Relaxed structures from a DFT study of Ru(cymene)(chd) adsorbed on Ru(10-15) precovered with 11.8 H per nm²

They can include metastable forms and reference structures, such as a clean host or a free molecule. Learned potentials proposed many of the starting structures, and made any amorphous part.

A slab (C16H42Ru101), relaxed in rev-vdW-DF2 with the first 50 atoms held:
159
Lattice="14.2115 0 0 -6.4626 11.9131 0 0 0 27.5" pbc="T T F"
Ru 7.378 0.919 6
Ru 6.086 3.301 6
Ru 4.793 5.684 6
Ru 3.501 8.067 6
Ru 2.208 10.449 6
Ru 0.273 0.148 6.134
Ru -1.02 2.53 6.134
Ru -2.312 4.913 6.134
Ru -3.605 7.296 6.134
Ru -4.897 9.678 6.134
Ru 4.793 1.058 6.803
Ru 3.501 3.441 6.803
Ru 2.208 5.824 6.803
Ru 0.916 8.206 6.803
Ru -0.377 10.589 6.803
Ru 11.899 0.287 6.937
Ru 10.607 2.67 6.937
Ru 9.314 5.053 6.937
Ru 8.022 7.435 6.937
Ru 6.729 9.818 6.937
Ru 2.208 1.198 7.607
Ru 0.916 3.581 7.607
Ru -0.377 5.963 7.607
Ru -1.669 8.346 7.607
Ru -2.962 10.729 7.607
Ru 9.314 0.427 7.741
Ru 8.022 2.81 7.741
Ru 6.729 5.192 7.741
Ru 5.437 7.575 7.741
Ru 4.144 9.957 7.741
Ru -0.377 1.338 8.41
Ru -1.669 3.72 8.41
Ru -2.962 6.103 8.41
Ru -4.254 8.485 8.41
Ru -5.547 10.868 8.41
Ru 6.729 0.567 8.544
Ru 5.437 2.949 8.544
Ru 4.144 5.332 8.544
Ru 2.852 7.714 8.544
Ru 1.559 10.097 8.544
Ru 11.25 1.477 9.214
Ru 9.957 3.86 9.214
Ru 8.665 6.242 9.214
Ru 7.372 8.625 9.214
Ru 6.08 11.008 9.214
Ru 4.144 0.706 9.348
Ru 2.852 3.089 9.348
Ru 1.559 5.471 9.348
Ru 0.267 7.854 9.348
Ru -1.026 10.237 9.348
Ru 8.659 1.621 10.013
Ru 7.372 3.998 10.03
Ru 6.077 6.384 10.018
Ru 4.78 8.758 10.002
Ru 3.494 11.14 10.009
Ru 1.556 0.831 10.126
Ru 0.272 3.232 10.13
Ru -1.029 5.604 10.112
Ru -2.309 7.996 10.131
Ru -3.624 10.385 10.129
Ru 6.066 1.745 10.777
Ru 4.781 4.141 10.782
Ru 3.505 6.54 10.767
Ru 2.215 8.895 10.8
Ru 0.902 11.281 10.772
Ru 13.165 0.977 10.922
Ru 9.285 8.128 10.931
Ru 8.012 10.512 10.902
Ru 11.875 3.361 10.956
Ru 10.584 5.744 10.959
Ru 3.453 1.877 11.606
Ru 2.187 4.282 11.608
Ru 0.891 6.663 11.578
Ru -0.385 9.034 11.603
Ru -1.722 11.404 11.619
Ru 10.556 1.087 11.717
Ru 9.29 3.484 11.738
Ru 6.715 8.232 11.725
Ru 5.367 10.672 11.714
Ru 7.963 5.891 11.755
Ru -2.997 9.149 12.334
Ru 0.864 2.04 12.351
Ru -0.38 4.419 12.387
Ru -1.672 6.797 12.378
Ru -4.337 11.518 12.434
Ru 7.989 1.224 12.497
Ru 5.365 5.964 12.489
Ru 2.801 10.796 12.482
Ru 6.644 3.612 12.559
Ru 4.129 8.369 12.656
H 3.824 0.457 12.982
H 2.475 2.825 13.032
H -0.064 7.697 12.986
H -1.354 10.121 13.013
Ru 12.554 2.213 13.14
H 1.166 5.204 13.089
Ru 10.025 6.968 13.138
Ru 7.331 11.729 13.116
H 8.297 2.994 13.173
Ru 11.331 4.621 13.203
Ru 8.663 9.305 13.159
Ru 5.441 1.419 13.343
Ru 4.125 3.803 13.274
H 6.91 5.258 13.296
Ru 2.827 6.126 13.275
Ru 0.285 10.984 13.32
H 11.058 1.294 13.423
H 9.831 3.816 13.435
Ru 1.619 8.535 13.357
H 8.428 6.394 13.463
H -2.626 7.786 13.629
H -0.103 3.033 13.659
H -1.329 5.439 13.701
Ru 6.12 9.543 13.83
H 1.848 11.746 13.872
H 6.5 2.563 14.114
H 11.636 3.258 14.317
H 10.352 5.63 14.325
H 4.422 2.391 14.419
H 0.658 9.649 14.406
H 5.945 0.15 14.523
C -4.573 11.366 14.747
C 4.29 8.426 14.85
H 5.875 6.918 14.864
C 0.689 0.253 14.982
H -3.619 11.865 14.961
H 0.838 1.326 15.132
H -2.484 9.612 15.146
C -4.637 9.947 15.105
C 2.832 8.497 15.165
H 4.675 9.451 15.168
H 4.41 11.749 15.157
C 2.163 7.213 15.255
C 2.947 5.991 15.393
C 8.304 9.366 15.422
C 7.207 11.603 15.438
H 12.672 1.572 15.531
H 1.109 7.187 15.561
C 5.109 7.318 15.559
H 2.371 5.114 15.715
C -3.394 9.337 15.703
C 7.109 10.166 15.653
H -3.454 8.241 15.755
H 8.317 8.356 15.844
H 2.468 9.335 15.77
H 4.855 5.216 16.048
C 12.674 0.623 16.115
C 4.272 6.15 16.103
C 11.233 0.116 16.159
H 5.672 7.764 16.399
H 10.569 0.906 16.539
H 6.449 9.831 16.463
H -3.281 9.726 16.733
H 4.665 11.161 16.832
H 4.057 6.327 17.175
C 13.176 0.956 17.531
H -0.027 1.392 17.509
H 12.499 1.674 18.017
H 13.21 0.046 18.152
